* quartz (silicon(IV) oxide) (P3₂21, trigonal), defect pair of P on the Si site and S on the O site, defect charge -1, C1 point symmetry: RPBE at r²SCAN's lattice (remark: further local modes may be missing) average distance between the defect P atom and 3 neighboring O atoms 1.693 Å